1. BaLi2Se2 in I4/mmm: DFT (PBEsol) elastic Debye temperature θD 272.6 K
2. CsRbLi4AsP in Pmm2, orthorhombic: PET-MAD-S 1.6+D3(BJ) (machine-learned potential) V/N 24.3 A^3/atom
3. Ag2ZnGeSe3S in Cm, monoclinic: PET-OMAD-S (machine-learned potential) bulk elastic modulus 59 GPa
4. strontium indium oxide Sr3In4O9 in R3, rhombohedral: BLYP theoretical minimum direct band gap 1.881 eV
5. Ga5N3As2 in R3m, rhombohedral: CHGNet 0.3.0 (machine-learned potential) (remark: doubtful: it relaxed to a cell whose proportions differ from the given one's by over 8%) V/N 15.5 A^3/atom
6. Au-Ag-Ni-In compound Au2AgNiIn2 in C2, monoclinic: MACE-MPA-0 (machine-learned potential) lowest optical phonon frequency at Γ (imaginary shown as negative) 25.68 cm⁻¹
7. NH4At in Imm2, -2% biaxial strain in the (001) plane: r2SCAN meta-GGA V/N 16.9 A^3/atom
8. hafnium tantalum vanadium nitride HfTa2V3N6 in P-6m2, hexagonal: r2SCAN+SOC electronic DOS in a window of about ±0.4 eV centered on the Fermi energy 0.338 states/eV per atom